## SrCuAs$_2$ (P4/nmm, #129)
r²SCAN results
states at the Fermi level per eV per atom of its element (Sr 4d): 0.26
states at the Fermi level per eV per atom of its element (Cu 3d): 0.40
states at the Fermi level per eV per atom of its element (As 4s): 0.025
states at the Fermi level per eV per atom of its element (As 4p): 0.69

## SmCo4B (#191)
r²SCAN results
states at the Fermi level per eV per atom of its element (Sm 5d): 0.31
states at the Fermi level per eV per atom of its element (Co 3d): 0.57
states at the Fermi level per eV per atom of its element (B 2p): 0.22

## Ti3AuC (P21/m)
r²SCAN results
states at the Fermi level per eV per atom of its element (Ti 3d): 0.85
states at the Fermi level per eV per atom of its element (Au 5d): 0.095
states at the Fermi level per eV per atom of its element (C 2p): 0.063

## Pd$_2$Pt$_8$Al (Immm, #71)
r²SCAN results
states at the Fermi level per eV per atom of its element (Pd 4d): 0.82
states at the Fermi level per eV per atom of its element (Pt 5d): 0.83
states at the Fermi level per eV per atom of its element (Al 3p): 0.11

## Ca4Ni (Ibam)
r²SCAN results
states at the Fermi level per eV per atom of its element (Ca 3d): 0.53
states at the Fermi level per eV per atom of its element (Ni 3d): 0.24

## NiCu$_2$Al$_3$ (P4/mmm, #123)
r²SCAN results
states at the Fermi level per eV per atom of its element (Ni 3d): 0.24
states at the Fermi level per eV per atom of its element (Cu 3d): 0.047
states at the Fermi level per eV per atom of its element (Al 3p): 0.18

## FeNi$_3$As$_2$ (P$\bar{1}$, #2)
r²SCAN results
states at the Fermi level per eV per atom of its element (Fe 3d): 0.66
states at the Fermi level per eV per atom of its element (Ni 3d): 0.59
states at the Fermi level per eV per atom of its element (As 4s): 0.045
states at the Fermi level per eV per atom of its element (As 4p): 0.27

## Hf$_6$C$_2$N$_3$ (P$\bar{3}$1m, #162)
r²SCAN results
states at the Fermi level per eV per atom of its element (Hf 5d): 0.36
states at the Fermi level per eV per atom of its element (C 2p): 0.054
states at the Fermi level per eV per atom of its element (N 2p): 0.084

## Ba2Pd4PtBi3 (P-4m2)
r²SCAN+rVV10 results
states at the Fermi level per eV per atom of its element (Ba 5d): 0.42
states at the Fermi level per eV per atom of its element (Pd 4d): 0.38
states at the Fermi level per eV per atom of its element (Pt 5d): 0.73
states at the Fermi level per eV per atom of its element (Bi 6s): 0.037
states at the Fermi level per eV per atom of its element (Bi 6p): 0.65

## Ca$_6$AgGa$_5$ (Cmmm, #65)
r²SCAN results
states at the Fermi level per eV per atom of its element (Ca 3d): 0.38
states at the Fermi level per eV per atom of its element (Ag 4d): 0.041
states at the Fermi level per eV per atom of its element (Ga 4s): 0.043
states at the Fermi level per eV per atom of its element (Ga 4p): 0.64

## La$_4$Sn$_5$Si$_2$ (P2/m, #10)
r²SCAN results
states at the Fermi level per eV per atom of its element (La 5d): 0.39
states at the Fermi level per eV per atom of its element (La 4f): 0.096
states at the Fermi level per eV per atom of its element (Sn 5s): 0.055
states at the Fermi level per eV per atom of its element (Sn 5p): 0.25
states at the Fermi level per eV per atom of its element (Si 3p): 0.17

## Fe3Co4Zn (P4/mmm)
r²SCAN results
states at the Fermi level per eV per atom of its element (Fe 3d): 0.10
states at the Fermi level per eV per atom of its element (Co 3d): 0.92
states at the Fermi level per eV per atom of its element (Zn 3d): 0.055

## CaY$_2$Cu$_2$ (P4/mbm, #127)
r²SCAN results
states at the Fermi level per eV per atom of its element (Ca 3d): 0.60
states at the Fermi level per eV per atom of its element (Y 4d): 1.73
states at the Fermi level per eV per atom of its element (Cu 3d): 0.074

## ordered SrPd$_2$As$_{1.5}$P$_{0.5}$ (P$\bar{4}$m2, #115)
r²SCAN results
states at the Fermi level per eV per atom of its element (Sr 4d): 0.34
states at the Fermi level per eV per atom of its element (Pd 4d): 0.39
states at the Fermi level per eV per atom of its element (As 4s): 0.038
states at the Fermi level per eV per atom of its element (As 4p): 0.59
states at the Fermi level per eV per atom of its element (P 3p): 0.35

## TaMnB (Pmma)
r²SCAN results
states at the Fermi level per eV per atom of its element (Ta 5d): 0.14
states at the Fermi level per eV per atom of its element (Mn 3d): 0.68
states at the Fermi level per eV per atom of its element (B 2p): 0.055

## NiPt (P2, #3)
r²SCAN results
states at the Fermi level per eV per atom of its element (Ni 3d): 0.88
states at the Fermi level per eV per atom of its element (Pt 5d): 0.68